compound & symmetry & case & method & specific surface energy [J/m^2] \\
\hline
WC-type NbN(11$\bar{2}$0) surface & P$\bar{6}$m2, no. 187 & 8.8 Å thick & PET-OMAD-S (machine-learned potential) & 2.82 \\